At the r2SCAN level, AuTlCl6 (space group F-43m, #216) shows a magnetic moment of 0.00 μB/atom. According to r2SCAN+rVV10, TaU3Sb5 (space group P63/mcm, #193) (remark: the magnetic order is undecided) has a magnetic moment of 0.35 μB/atom. According to PBE, potassium hexahydridoplatinate (space group Fm-3m, #225) has a magnetic moment of 0.00 μB/atom. According to r2SCAN, NaRhAs (space group P213) has a magnetic moment of 0.00 μB/atom. According to r2SCAN, Ru3LaSiB (space group P-6m2, #187) has a magnetic moment of 0.00 μB/atom. At the HSE06 level, TlKCs2F6 (space group Fm-3m, #225) shows a magnetic moment of 0.00 μB/atom. According to r2SCAN, Hg5Gd (space group P6322, #182) has a magnetic moment of 0.00 μB/atom. At the r2SCAN level, CuZr2S4 (space group Fd-3m) shows a magnetic moment of 0.00 μB/atom.